According to LDA, SnMoS4 (P-6m2) (biaxially strained by -1% in the (0001) plane) has a minimum optical phonon frequency ω_min at the Γ point (imaginary modes negative) of 38.80 cm⁻¹.

At the MACE-MPA-0 (machine-learned potential) level, CaCdHg6S8 (P-42m) shows a minimum optical phonon frequency ω_min at the Γ point (imaginary modes negative) of 20.45 cm⁻¹.

According to PET-OMAD-S (machine-learned potential), Be (P6_3/mmc) (pressurized to 8 GPa) has a minimum optical phonon frequency ω_min at the Γ point (imaginary modes negative) of 482.5 cm⁻¹.

At the PET-MAD-S 1.6 (machine-learned potential) level, TiWO5 (Pmn2_1) shows a minimum optical phonon frequency ω_min at the Γ point (imaginary modes negative) of 28.24 cm⁻¹.

At the PET-MAD-S 1.6 (machine-learned potential) level, Y2PF3 (Cmmm) (pressurized to 6 GPa) shows a minimum optical phonon frequency ω_min at the Γ point (imaginary modes negative) of -87.55 cm⁻¹.

At the PET-OMat-S (machine-learned potential) level, WCrGa8 (C2/m) shows a minimum optical phonon frequency ω_min at the Γ point (imaginary modes negative) of 54.79 cm⁻¹.

According to SevenNet-0 (machine-learned potential), Ti4Ru2CN (P-3m1) has a minimum optical phonon frequency ω_min at the Γ point (imaginary modes negative) of 61.79 cm⁻¹.

According to MACE-MPA-0 (machine-learned potential), RuNiGe4 (R-3m) has a minimum optical phonon frequency ω_min at the Γ point (imaginary modes negative) of 54.53 cm⁻¹.

According to r2SCAN, InGaS3 (R3c) (+3% biaxial strain in the (0001) plane) has a minimum optical phonon frequency ω_min at the Γ point (imaginary modes negative) of 57.75 cm⁻¹.

At the rigid-ion Morse (force field) level, Sr3SnTiO7 (I4mm) shows a minimum optical phonon frequency ω_min at the Γ point (imaginary modes negative) of 78.73 cm⁻¹.

At the GFN1-xTB (tight binding) level, ordered TiS0.5Se1.5 (P3m1) (remark: doubtful: it relaxed to a cell whose proportions differ from the given one's by over 8%) shows a minimum optical phonon frequency ω_min at the Γ point (imaginary modes negative) of -35.38 cm⁻¹.

At the LDA level, AgBiO2 (P4mm) shows a minimum optical phonon frequency ω_min at the Γ point (imaginary modes negative) of 99.41 cm⁻¹.